When La₅Ge₃P (P6₃/mcm) is calculated with the learned potential PET-MAD (at r2SCAN's structures), the formation energy by a learned potential is -1.061 eV per atom, the height by a learned potential above the mixture, or above the other try is 93 meV per atom and the pressure by a learned potential at DFT's cell is -1.1 GPa.
When the Cs-Pd-Pb compound CsPd₃Pb₅ (P6/mmm) is calculated with the learned potential PET-MAD (at r2SCAN's structures), the formation energy by a learned potential is -0.300 eV per atom, the height by a learned potential above the mixture, or above the other try is 3 meV per atom and the pressure by a learned potential at DFT's cell is -0.1 GPa.
When Zr₅SiSb₃ (P6₃/mcm) is calculated with the learned potential PET-MAD (at r2SCAN's structures), the formation energy by a learned potential is -0.888 eV per atom, the height by a learned potential above the mixture, or above the other try is -6 meV per atom and the pressure by a learned potential at DFT's cell is 1 GPa.
We ran the learned potential PET-OMATPES (at r2SCAN's structures) on Ni₂SiAs (P2₁/m) and found that its formation energy by a learned potential is -0.330 eV per atom, its height by a learned potential above the mixture, or above the other try is 88 meV per atom and its pressure by a learned potential at DFT's cell is 0.1 GPa.
When cesium manganese copper arsenide (CsMnCu₃As₂) (Pnma) is calculated with the learned potential PET-OMATPES (at r2SCAN+rVV10's structures), the formation energy by a learned potential is -0.297 eV per atom, the height by a learned potential above the mixture, or above the other try is 40 meV per atom and the pressure by a learned potential at DFT's cell is 1.5 GPa.